compound; space group; functional; theoretical energy band gap [eV]
ScTaS4; P2/m; HSE06; 0.7